First-principles data

* B segregated to the coincidence interface between Ir(111) and N-terminated wurtzite AlN(000-1), areal solute density 1/0.77 nm⁻², commensurate 4:3 surface cells, θ = 30°, ε(AlN) = 1%, 1%: RPBE (remark: the same calculation in r2SCAN missed its lab check; an idealized interface, with no sites tried inside the AlN; the fracture surfaces are metastable) Rice-Wang change in work of separation per solute atom, solute on the Ir fracture surface (negative if embrittling) -0.65 eV
* Mo_Si at the (112)[1-10] symmetric tilt grain boundary in C11b WSi2, area per solute atom of 0.82 nm²: GGA-PBEsol (remark: not checked against measurements) change in ideal work of separation per segregant atom, Rice-Wang thermodynamic model, segregant at its most favourable site on either fracture surface (negative if embrittling) 0.08 eV
* Ru substituting for Ni at the coincidence interface of Si-terminated NiSi2(111) with O-terminated α-quartz SiO2(0001), areal solute density 1/0.88 nm⁻², commensurate 7:4 surface cells, θ = 19.1°, ε(SiO2) = 2.4%, 2.4%: RPBE (remark: the same calculation in r2SCAN missed its lab check; an idealized interface, with no sites tried inside the SiO2; the partner has distorted; the conductor would break within itself first; the bare oxygen-rich face may have a lower form) Rice-Wang change in work of separation per solute atom, solute on the NiSi2 fracture surface (negative if embrittling) 0.13 eV
* Bi solute at the Σ13 (431)/[-111] symmetrical tilt grain boundary of fcc Cu, area per solute atom of 0.98 nm²: r²SCAN (remark: only its sign was checked against measurements) change in ideal work of separation per segregant atom, Rice-Wang thermodynamic model, segregant at its most favourable site on either fracture surface (negative if embrittling) -1.80 eV, change in work of separation per unit area (solute at its most stable site on either fracture surface) -0.29 J m-2
* Ge solute at the (11-22)[1-100] symmetrical tilt grain boundary in hcp Ru, area per solute atom of 0.95 nm²: RPBE (remark: only its sign in r2SCAN was checked against measurements) change in ideal work of separation per segregant atom, Rice-Wang thermodynamic model, segregant at its most favourable site on either fracture surface (negative if embrittling) -1.71 eV
* Al-on-Mo substitution at the tetragonal-MoSi2(110)/Ru(0001) coincidence interface, 1 solute per 1.24 nm², 7:19 surface unit cell match, twist angle 4.2°, Ru strain 1.6% and 1.3%: GGA-PBEsol (remark: the same calculation in r2SCAN missed its lab check; an idealized interface, with no sites tried inside the Ru; a lower structure may exist; a lower, rearranged form isn't counted; the conductor would break within itself first) Rice-Wang change in work of separation per solute atom, solute on the MoSi2 fracture surface (negative if embrittling) -1.00 eV
* N at the coincidence interface of Rh(111) with bcc Ta(110), one solute atom per 0.75 nm², matched at 6:5 surface cells, rotated by 19.5°, Ta strained by -0.4% and -2.4%: GGA-PBEsol (remark: the same calculation in r2SCAN missed its lab check; an idealized interface, with no sites tried inside the Ta; the conductor would break within itself first) Rice-Wang change in work of separation per solute atom, solute on the Ta fracture surface (negative if embrittling) -0.98 eV
* Ta solute at the Σ5(310)[001] STGB in bcc W, area per solute atom of 0.79 nm²: r²SCAN (remark: only its sign was checked against measurements) change in ideal work of separation per segregant atom, Rice-Wang thermodynamic model, segregant at its most favourable site on either fracture surface (negative if embrittling) -0.24 eV, change in work of separation per unit area (solute at its most stable site on either fracture surface) -0.05 J m-2